DFT results

[rev-vdW-DF2] reaction 2 Ru(tmm)(CO)3(g) + 7 SiH2Cl2(g) → Ru2Si3(s) + 4 SiCl2(g) + 4 C2H2(g) + 6 CO(g) + 6 H2(g) + 6 HCl(g), tmm: trimethylenemethane (remark: this method missed its lab check, putting depositions too far uphill): reaction energy from total electronic energies = 20.72 eV, Gibbs free energy of reaction at 200 °C and 1 bar partial pressure of each gas = 7.89 eV, Gibbs free energy of reaction at 300 °C and 1 bar partial pressure of each gas = 5.53 eV, Gibbs free energy of reaction at 400 °C and 1 bar partial pressure of each gas = 3.16 eV